We ran r2SCAN meta-GGA on a F–Ga defect pair (F_i–Ga_In) in cubic In2O3 (charge -1, on the In site with 6 O at 2.18 Å, atom: Ga with 6 O at 1.92 to 2.08 Å, part of the defect) and found that its Bader charge of Ga (ground state) is 1.96 e. When an In atom (neighbours O at 2.08, 2.11, 2.12, 2.13 and 2.20 Å; nearest metal Zn at 3.06 Å; 3.22 Å from the defect) at an O vacancy (charge +1; the missing O was bonded to 1 In and 2 Ga; nearest metals Ga at 1.9 Å, In at 2.6 Å, Ga at 2.8 Å, In at 3.2 Å and Ga at 3.5 Å) in non-crystalline In–Ga–Zn oxide with [In]:[Ga]:[Zn] = 2:3:1 is calculated with r2SCAN meta-GGA (remark: not checked against measurements; a learned potential made the glass; it may ionize in a larger cell; this method's Ga and In couplings were 30 to 70% too small in two measured radicals; the isotropic part lacks core polarization; this form is never the stable one in HSE06), the isotropic ¹¹⁵In hyperfine coupling is 144 MHz, the principal ¹¹⁵In hyperfine value (smallest in size) is 144 MHz, the principal ¹¹⁵In hyperfine value (middle in size) is 144 MHz and the principal ¹¹⁵In hyperfine value (largest in size) is 145 MHz. When glide on (0001) with slip vector 1/3[1-100] in Hf (P63/mmc, #194) (ε_∥ = +2% (biaxial, in-plane, tension positive)) is calculated with LDA on r2SCAN geometries (remark: not checked against measurements), the unstable stacking fault energy (relaxed only along the normal) is 451 mJ/m² and the fault energy after the whole slip (relaxed only along the normal) is 358 mJ/m². We ran r2SCAN on r2SCAN+rVV10 geometries on an O atom (in Cl2HHfO; bonded to H and Hf; accepting an H bond from O) of the adsorbed product of the step O-HfCl3* + H2O → O-HfCl2(OH)* + HCl (earlier: HfCl4 binds at O-H and loses Cl as HCl) on hydroxyl-terminated α-Al2O3(0001) at a bridging OH coverage of 15.3 nm⁻² (coverage 0.73 × 10¹⁴ cm⁻²) (remark: the product may have lower forms) and found that its Bader charge of O (ground state) is -1.29 e, its Bader charge of O (with the core hole, counting its charge) is -0.77 e and its adsorbate's gain of Bader electrons with the core hole (which overstates the charge transfer) is 0.19. When gaseous TaCl4(OiPr) (name: tetrachloro(isopropoxo)tantalum) is calculated with ωB97M-V//ωB97X-D3(BJ) (remark: not checked against measurements), the vertical ionization energy is 10.79 eV, the adiabatic ionization energy is 9.64 eV, the vertical electron affinity is 1.90 eV, the adiabatic electron affinity is 2.23 eV and the anion vertical detachment energy is 2.55 eV. We ran r2SCAN meta-GGA on Ag on Si's site in Si2ON2 (Cmc21) and found that its Bader charge of the Ag atom (defect charge +1) is 1.10 e, its Bader charge of the Ag atom (defect charge 0) is 1.07 e, its Bader charge of the Ag atom (defect charge -1) is 1.01 e, its Bader charge of the Ag atom (defect charge -2) is 0.83 e and its Bader charge of the Ag atom (defect charge -3) is 0.52 e. We ran PBEsol ΔSCF on r2SCAN+rVV10 geometries on a C atom (in CH3Al; bonded to 3 H and Al) of reacted AlMe3 (split into CH3Al (on Ru) and 2 × CH3 (on Ru)) on pristine ruthenium (0001) substrate (coverage 0.99 × 10¹⁴ cm⁻²) (remark: not checked against measurements; other products may be lower) and found that its core-level C 1s binding-energy shift (relative to C bonded to 3 H and Al in gaseous AlMe3, after adding the adsorbate-free surface's work function) is -0.77 eV. When a 4-atom Zn cluster on Si(111), with one H on each top Si atom (lowest form found, unreacted with the surface) is calculated with r2SCAN+rVV10 (remark: this method missed its lab check), the binding energy per atom against isolated adatoms (positive if bound) is 0.34 eV, the energy to detach one atom as an isolated adatom is 0.67 eV, the energy per atom relative to the bulk metal is 1.25 eV, the binding energy per atom against free atoms (positive if bound) is 0.44 eV and the energy to split into adsorbed clusters of 2 and 2 atoms is 1.04 eV. We ran r2SCAN on HSE06 geometries on a vacancy of Hf next to interstitial H in HfSiO4 (I41/amd) (charge 0, spin 1/2, about C1 symmetry, nucleus: H with 1 O at 0.97 Å, part of the defect, 2.74 Å from the atom with the most spin) (remark: this charge is never the stable one) and found that its isotropic ¹H hyperfine coupling a is 0.04 MHz, its axial ¹H hyperfine coupling b (A∥ = a + 2b) is 2.95 MHz and its net spin on the atom (in its Voronoi cell) is 0.000 electrons. We ran detailed balance with unit sticking on r2SCAN+rVV10//rev-vdW-DF2 on Hdmap adsorbed on Ni/Si-terminated NiSi(111) (Hdmap: 1-dimethylamino-2-propanol) (remark: the same calculation in rev-vdW-DF2 missed its lab check on binding energies) and found that its log10 of the desorption rate constant in s⁻¹ (200 °C) is 2.8, its log10 of the desorption rate constant in s⁻¹ (300 °C) is 5.4 and its log10 of the desorption rate constant in s⁻¹ (400 °C) is 7.2. When the reaction O-[C4H12NSi]* + MoCp2H2 → O-MoH(C5H5)2* + [C4H12NSi]H (MoCp2H2 = bis(cyclopentadienyl)dihydridomolybdenum) at a full inhibitor layer of bis(dimethylamino)dimethylsilane (bound by SiMe2(NMe2)2 + H* → SiC4H12N* + C2H7N; 2.1 per nm²), less one molecule per cell, on amorphous SiO2 with 4.1 OH per nm² (1.45 nm² cell, gas at 10 Pa) is calculated with transition-state theory on HSE06-D3(BJ)//r2SCAN+rVV10 (remark: not checked against measurements; an unconfirmed saddle; one patch of a glass that a learned potential made; the reference layer relaxed to a lower form; the slab has a lower form; with estimated vibrations), the log10 of the net rate per site in s⁻¹, ignoring competing reactions (150 °C) is -28.6, the log10 of the net rate per site in s⁻¹, ignoring competing reactions (250 °C) is -23.2 and the log10 of the net rate per site in s⁻¹, ignoring competing reactions (350 °C) is -19.5. When aqueous [Ga(C2H2O2S)(H2O)4]⁺ (octahedral, singlet, ligand bound by 1 carboxyl O and 1 thiol S; ligand, in any protonation state: thioglycolate) is calculated with B3LYP-D4/C-PCM with no outer waters, the bond length from Ga to the ligand's carboxyl O is 1.955 Å, the bond length from Ga to the ligand's thiol S is 2.274 Å, the shortest bond length from Ga to water is 2.054 Å and the longest bond length from Ga to water is 2.097 Å. We ran HSE06 hybrid DFT on interstitial H near the interface of Al2O3 on GaN(0001) (3.7 Å into the amorphous Al2O3 from interface 1, the Ga face, (0001), of GaN against Al2O3, bonded to 1 O at charge +1, bonded to 1 Al at charge -1) (remark: one site in one model) and found that its net spin moment (charge state 0) is 1 μB, its length of the H atom's shortest bond, to Al (charge state 0) is 1.934 Å, its intrinsic atomic orbital (IAO) charge of the H atom (charge state 0) is 0.01 e and its largest Hirshfeld spin of one atom, on H (charge state 0) is 0.30 μB. When the aqueous equilibrium [Cu(NH3)3(H2O)2]²⁺ ⇌ [Cu(NH3)3(OH)(H2O)]⁺ + H⁺ is calculated with PBE0-D3(BJ)/SMD//B3LYP-D4 with 12 explicit outer waters (remark: the same calculation in ωB97M-V/SMD missed its lab check; the method's mean absolute error on like measurements is 2.2 log units), the pKa at 25 °C is 7.0. We ran B2GP-PLYP-D3(BJ)//ωB97X-D3(BJ) on the gas-phase dissociative ionization e⁻ + 2-C5F8 → CF3CCCF2CF2 + F⁺ + 2 e⁻ (parent molecule: octafluoro-2-pentyne) (remark: this method's mean absolute error is over its lab check's limit) and found that its thermochemical threshold energy at 0 K is 22.57 eV. When the reaction [C5H14NSi]* + CoCp2 → C5H5* + [C5H14NSi]Co(C5H5)* (CoCp2 = bis(cyclopentadienyl)cobalt) at a full inhibitor layer of (dimethylamino)trimethylsilane (bound by SiMe3(NMe2) → SiC5H14N* + ½ H2; 2.0 per nm²) on clean (0001) surface of cobalt (1.47 nm² surface unit cell, gas-phase pressure of 10 Pa) is calculated with transition-state theory on r2SCAN+rVV10 (remark: not checked against measurements; from a constrained structure, not a true saddle; with estimated vibrations), the log10 of the prefactor of the reaction from the adsorbed state in s⁻¹ (250 °C) is 11.2 and the log10 of the rate constant of the reaction from the adsorbed state in s⁻¹ (250 °C) is -12.5. We ran r2SCAN meta-GGA on the hcp Ru(0001) / 7.3 Cl atoms per nm² / CsCl-type NiAl(110) junction (layers bottom-up, 13:7 surface cells, max. strain 1.1%, close-packed directions parallel) (remark: an idealized interface; a lower structure may exist) and found that its net Bader charge per area of the Cl is -5.4 e/nm². We ran HSE06 hybrid DFT on a vacant Ge site near the interface between a pseudomorphic Si0.75Ge0.25 layer and its Si(001) substrate (4.9 Å into Si0.75Ge0.25 from interface 1, local environment 1 Ge + 3 Si) (remark: one site in one model; this method missed its lab check) and found that its transition level above valence band of Si0.75Ge0.25 (0/-1) is 0.51 eV, its transition level below conduction band of Si0.75Ge0.25 (0/-1) is 0.40 eV, its transition level above valence band of Si (0/-1) is 0.77 eV, its transition level below conduction band of Si (0/-1) is 0.36 eV, its transition level above valence band of Si0.75Ge0.25 (-1/-2) is 0.72 eV and its transition level below conduction band of Si0.75Ge0.25 (-1/-2) is 0.19 eV. When the reaction CH3CCH* → CH2CCH* + H* on Mo(321) is calculated with rev-vdW-DF2 (remark: not checked against measurements), the reaction energy (each species adsorbed separately) is -0.21 eV. When antipolar orthorhombic (Pbca) HfO2 with Ce on 12.5% of the cation sites, with the dopants filling adjacent cation planes in turn, normal to the polar phase's a axis (stress-free, Hf28Ce4O64 cell) is calculated with DFT-LDA, the shortest edge of the pseudocubic cell is 5.006 Å, the middle edge of the pseudocubic cell is 5.046 Å and the longest edge of the pseudocubic cell is 5.220 Å. When Rh(CH2CHCH2)3 on Rh(111) is calculated with rev-vdW-DF2 (remark: this method missed its lab check), the adsorption energy (negative if bound) is -1.29 eV and the formation energy (against Rh(s), CH4(g) and H2(g)) is 9.15 eV. When a Sn–F defect pair (Sn_Zn–F_O) in ZnO (q = +1) is calculated with r2SCAN meta-GGA, the Bader charge of Zn (mean over 3 atoms 2.3 Å from the defect's centre) is 1.27 e, the Bader charge of O (mean over 4 atoms 3.1 Å from the defect's centre) is -1.28 e, the Bader charge of Zn (one atom 3.2 Å from the defect's centre) is 1.27 e, the Bader charge of O (mean over 2 atoms 3.4 Å from the defect's centre) is -1.27 e, the Bader charge of O (mean over 2 atoms 3.6 Å from the defect's centre) is -1.26 e and the Bader charge of Zn (mean over 3 atoms 4.0 Å from the defect's centre) is 1.29 e. When a Sn atom (in ClSn; bonded to Cl, and to Ni of the surface) of reacted SnCl4 (split into Cl3Sn (on Al and Ni) and Cl (on Al and Ni)) on bare NiAl (110) substrate (coverage 1.08 × 10¹⁴ cm⁻²) is calculated with r2SCAN+rVV10 (remark: other products may be lower), the bond length Sn-Cl is 2.68 Å, the bond length Sn-Ni (to the surface) is 2.59 Å and the height above the adsorbate-free surface's top heavy atom is 2.4 Å. We ran HSE06 on r2SCAN geometries on a Zn atom (bonded to 3 O; 2.57 Å from the defect) at interstitial H (charge -1; as a hydroxyl; nearest metals Zn at 2.4 Å, Zn at 2.4 Å, Zn at 2.6 Å, Zn at 2.6 Å and Zn at 3.3 Å) in amorphous Ga-Zn-O with Ga:Zn = 1:5 (remark: such values missed their lab check; a learned potential made the glass; it may ionize in a larger cell; metals trap two of the electrons, and in HSE06 such forms are almost never as stable as charge +1; includes a lasting rearrangement of the glass) and found that its quadrupole coupling C_Q of ⁶⁷Zn is 55.8 MHz.